First-principles data

Calculations on InF₂ (C2/m, no. 12) with r²SCAN yield a bulk elastic modulus of 48 GPa.
With r²SCAN, we obtain for V₂RhPt (Cmmm, no. 65) a bulk elastic modulus of 222 GPa.
Calculations on ZrTeSe₄ (P2/m, no. 10) with r2SCAN+rVV10 yield a bulk elastic modulus of 32 GPa.
Calculations on Ni₃RhSi₂ (Pmc2₁, no. 26) with r²SCAN yield a bulk elastic modulus of 225 GPa.
With r²SCAN, we obtain for Ca3CuGa3Sn2 (P-62m) a bulk elastic modulus of 54 GPa.
Calculations on LaNi₂Al (R-3m, no. 166) with r²SCAN yield a bulk elastic modulus of 88 GPa.
Calculations on Sc6AuGa5 (Cmmm) with r²SCAN yield a bulk elastic modulus of 89 GPa.
With r²SCAN, we obtain for Na3LiMo2O8·6H2O (R3c) a bulk elastic modulus of 31 GPa.
With r2SCAN+rVV10, we obtain for C4H10Cl3N2O2U (P-1) a bulk elastic modulus of 16 GPa.
Calculations on Ti5MnPt6 (Immm) with r²SCAN yield a bulk elastic modulus of 203 GPa.
Calculations on YMnFeP₂ (I-4m2, no. 119) with r²SCAN yield a bulk elastic modulus of 91 GPa.
Calculations on Ba₄ZnIn (P4/mmm, no. 123) with r2SCAN+rVV10 yield a bulk elastic modulus of 15 GPa.
Calculations on Sc₅Zr₄Zn (P4/mmm, no. 123) with r²SCAN yield a bulk elastic modulus of 72 GPa.
Calculations on Y₁₁Al₂Ge₈ (I4/mmm, no. 139) with r²SCAN yield a bulk elastic modulus of 76 GPa.
Calculations on SrCu2GaSi (Imm2) with r²SCAN yield a bulk elastic modulus of 79 GPa.
With r²SCAN, we obtain for HfNiRhZn (I-4m2, no. 119) a bulk elastic modulus of 183 GPa.
With r²SCAN, we obtain for P₄ON₆ (Pnnm, no. 58) a bulk elastic modulus of 165 GPa.
Calculations on Zr4Nb2Ga3C3 (C2/c) with r²SCAN yield a bulk elastic modulus of 154 GPa.
Calculations on indium(I) tetrafluoroborate (Pnma, no. 62) with r²SCAN yield a bulk elastic modulus of 19 GPa.
With r2SCAN+rVV10, we obtain for SrSn₃Te₄ (Cmmm, no. 65) a bulk elastic modulus of 44 GPa.
With r2SCAN+rVV10, we obtain for NbNiTe₅ (Cmcm, no. 63) a bulk elastic modulus of 38 GPa.
With r²SCAN, we obtain for K₂Cu₅(OH)₄Cl₈·2H₂O (Pc, no. 7) a bulk elastic modulus of 24 GPa.
Calculations on ZrAlSi (Cmcm) with r²SCAN yield a bulk elastic modulus of 132 GPa.
With r2SCAN+rVV10, we obtain for C₈H₁₀K₂N₂Zn (C2/c, no. 15) a bulk elastic modulus of 11 GPa.
With r²SCAN, we obtain for V₄GaSnC₂ (P-6m2, no. 187) a bulk elastic modulus of 165 GPa.
Calculations on barium fluoride (P-62m, no. 189) with r²SCAN yield a bulk elastic modulus of 68 GPa. Experiment gives BaF2 (Fm-3m) a bulk modulus of 58.4 GPa (298 K, adiabatic, from single-crystal elastic constants, ultrasonic).
With r²SCAN, we obtain for FeAl2S4 (I-42m) a bulk elastic modulus of 50 GPa.
Calculations on CsV₃O₆(TeO₃)₂ (P6₃, no. 173) with r²SCAN yield a bulk elastic modulus of 46 GPa.
With r2SCAN+rVV10, we obtain for C₆H₈K₂O₈ (P2₁/c, no. 14) a bulk elastic modulus of 30 GPa.
With r²SCAN, we obtain for RbCrUO6(NO3) (P21/c) a bulk elastic modulus of 21 GPa.
Calculations on manganese disulfide (Pnnm, no. 58) with r²SCAN yield a bulk elastic modulus of 75 GPa. As measured, MnS2 (hauerite, Pa-3) has a bulk modulus of 76 GPa (powder, isothermal, static compression).
Calculations on Y₈P₄S₃ (C2/m, no. 12) with r²SCAN yield a bulk elastic modulus of 86 GPa.